First-principles data

compound & symmetry & system & theory & ionisation energy [eV] \\
\hline
BeHgS$_{2}$(010) surface & #31 & 7.6 Å film & r2SCAN & 5.66 \\